Simulation summary

SnGeBiSb3Te8 [Pm]
functional: DFT (r2SCAN)
alloy formation enthalpy from the Pm parent compounds Ge2BiSb3Te8 and Sn2BiSb3Te8: 4.839 meV atom⁻¹